Calculated properties

Crystal; Symmetry; System; Functional; Remark; Result
platinum diarsenide; P-3m1, no. 164; neutral missing Pt atom, 27-site supercell, μ_As at the As-rich limit; PBE; doubtful: it includes the strain energy of another functional's geometry; defect formation energy 0.70 eV
B2 CoFe; Pm-3m; Ga substituting for Fe, 1 in 16; PBEsol; -; "lattice constant a 2.804 Å; mean distance from the doped site to its 8 nearest neighbours 2.457 Å; change in volume per atom 0.296 %"